## bare rutile TiO2(110), ordered monolayer of the thiol C6HF5S (R-SH → RS* + H*, R = pentafluorophenyl, H* on a surface anion), 3.49 molecules per nm², 2 per cell
optB88-vdW on rev-vdW-DF2 geometries results
remark: not checked against measurements; sensitive to the slab's thickness; not every molecule is bonded to the surface; protons moved, so the layer isn't quite the equation's product
grafting energy per molecule from the vapour onto the ungrafted surface (favourable when negative): -1.25 eV

## Cu(110) (clean surface), ordered monolayer of the amine C18H39N (R-NH2 → RNH2*, R = octadecyl), coverage 3.72 molecules nm⁻², 1 per surface cell
r2SCAN+rVV10 on rev-vdW-DF2 geometries results
remark: not checked against measurements; a thicker slab binds a little more weakly
grafting energy per molecule from the vapour onto the ungrafted surface (favourable when negative): -2.39 eV

## Si(111), with one OH on each top Si atom, ordered monolayer of the aminosilane C22H49NSi (O-H* + R-SiMe2(NMe2) → O-SiMe2R* + HNMe2, R = octadecyl), coverage 2.61 molecules nm⁻², 1 per surface cell
optB88-vdW on rev-vdW-DF2 geometries results
remark: not checked against measurements
grafting energy per molecule from the vapour onto the ungrafted surface (favourable when negative): -2.80 eV

## hydroxylated α-Al2O3(1-102) (terminal OH: 4.1 per nm², bridging OH: 4.1 per nm²), ordered monolayer of the aminosilane C10H17NSi (O-H* + R-SiMe2(NMe2) → O-SiMe2R* + HNMe2, R = phenyl), coverage 2.05 molecules nm⁻², 1 per surface cell
rev-vdW-DF2 results
remark: not checked against measurements
grafting energy per molecule from the vapour onto the ungrafted surface (favourable when negative): -1.24 eV
grafting energy per unit area from the vapour onto the ungrafted surface (negative = favourable): -2.5 eV/nm²

## bare Ni(111), ordered monolayer of the phosphonic acid C18H39O3P (R-PO(OH)2 → RPO3* + H2, R = octadecyl), 4.81 molecules per nm², 1 per cell
optB88-vdW on rev-vdW-DF2 geometries results
remark: not checked against measurements
grafting energy per molecule from the vapour onto the ungrafted surface (favourable when negative): -2.91 eV

## bare TiN(100), ordered monolayer of the phosphonic acid C11H25O4P (R-PO(OH)2 → RPO3H* + ½ H2, R = 11-hydroxyundecyl), 3.74 molecules per nm², 1 per cell
optB88-vdW on rev-vdW-DF2 geometries results
remark: not checked against measurements
grafting energy per molecule from the vapour onto the ungrafted surface (favourable when negative): -4.58 eV

## Ru(0001) (clean surface), ordered monolayer of the phosphonic acid C6H2F5O3P (R-PO(OH)2 → RPO3H* + ½ H2, R = pentafluorophenyl), coverage 2.65 molecules nm⁻², 1 per surface cell
rev-vdW-DF2 results
remark: not checked against measurements
grafting energy per molecule from the vapour onto the ungrafted surface (favourable when negative): -2.33 eV
grafting energy per unit area from the vapour onto the ungrafted surface (negative = favourable): -6.2 eV/nm²
bare-substrate work function: 5.38 eV

## bare Al(111), ordered monolayer of the carboxylic acid C5H10O2 (R-COOH → RCOO* + ½ H2, R = butyl), 4.84 molecules per nm², 1 per cell
r2SCAN+rVV10 on rev-vdW-DF2 geometries results
remark: not checked against measurements; a thicker slab binds a little more weakly
grafting energy per molecule from the vapour onto the ungrafted surface (favourable when negative): -2.04 eV

## adsorbate-free β-phase Mo2N(001), ordered monolayer of the carboxylic acid C5H10O2 (R-COOH → RCOO* + ½ H2, R = butyl), coverage 3.69 molecules nm⁻², 2 per surface cell
rev-vdW-DF2 results
remark: not checked against measurements; r2SCAN+rVV10's magnetism here may be an artefact; the uncoated surface has a lower, rebuilt form
grafting energy per molecule from the vapour onto the ungrafted surface (favourable when negative): -2.72 eV
grafting energy per unit area from the vapour onto the ungrafted surface (negative = favourable): -10.1 eV/nm²

## Ti(0001) (clean surface), ordered monolayer of the carboxylic acid C5H10O2 (R-COOH → RCOO* + ½ H2, R = butyl), coverage 5.39 molecules nm⁻², 2 per surface cell
BEEF-vdW on rev-vdW-DF2 geometries results
remark: not checked against measurements; r2SCAN+rVV10's magnetism here may be an artefact; a carboxylate has bent over, and binds through its carbon too; without spin, though the layer may be magnetic
grafting energy per molecule from the vapour onto the ungrafted surface (favourable when negative): -4.04 eV

## bare Au(111), ordered monolayer of the phosphonic acid C6H6F9O3P (R-PO(OH)2 → RPO3H* + ½ H2, R = 1H,1H,2H,2H-perfluorohexyl), 3.43 molecules per nm², 1 per cell
BEEF-vdW on rev-vdW-DF2 geometries results
remark: not checked against measurements; without the herringbone reconstruction
grafting energy per molecule from the vapour onto the ungrafted surface (favourable when negative): -0.46 eV
bare-substrate work function: 5.35 eV

## Pt(111) (clean surface), ordered monolayer of the thiol C11H25NS (R-SH → RS* + ½ H2, R = 11-aminoundecyl), coverage 3.75 molecules nm⁻², 1 per surface cell
BEEF-vdW on rev-vdW-DF2 geometries results
remark: not checked against measurements
grafting energy per molecule from the vapour onto the ungrafted surface (favourable when negative): -1.93 eV
bare-substrate work function: 5.91 eV

## clean (110) facet of NiAl, ordered monolayer of the carboxylic acid C19H38O2 (R-COOH → RCOO* + ½ H2, R = octadecyl), coverage 4.33 molecules nm⁻², 1 per surface cell
r2SCAN+rVV10 on rev-vdW-DF2 geometries results
remark: not checked against measurements
grafting energy per molecule from the vapour onto the ungrafted surface (favourable when negative): -3.01 eV
bare-substrate work function: 4.86 eV

## Rh(111) (clean surface), ordered monolayer of the sulfonic acid C8H18O3S (R-SO3H → RSO3* + ½ H2, R = octyl), coverage 3.22 molecules nm⁻², 1 per surface cell
r2SCAN+rVV10 on rev-vdW-DF2 geometries results
remark: not checked against measurements
grafting energy per molecule from the vapour onto the ungrafted surface (favourable when negative): -1.98 eV
bare-substrate work function: 5.25 eV

## clean monoclinic ZrO2(-111), ordered monolayer of the carboxylic acid C12H24O2 (R-COOH → RCOO* + H*, R = undecyl, H* on a surface anion), coverage 4.51 molecules nm⁻², 2 per surface cell
optB88-vdW on rev-vdW-DF2 geometries results
remark: not checked against measurements
grafting energy per molecule from the vapour onto the ungrafted surface (favourable when negative): -3.23 eV

## adsorbate-free rutile-type SnO2(110), ordered monolayer of the sulfonic acid C18H38O3S (R-SO3H → RSO3* + H*, R = octadecyl, H* on a surface anion), coverage 3.11 molecules nm⁻², 2 per surface cell
BEEF-vdW on rev-vdW-DF2 geometries results
remark: not checked against measurements; sensitive to the slab's thickness
grafting energy per molecule from the vapour onto the ungrafted surface (favourable when negative): -3.30 eV